Calculated properties

TASK gives Co2BiAsS2 in P21 a conduction-band effective mass of 2.23 m_0.
hybrid DFT (HSE06) gives ordered Zr0.5Ti0.5GeO4 in I-4 (under biaxial strain of +1.2% in the (001) plane) (remark: doubtful) a conduction-band effective mass of 9.13 m_0.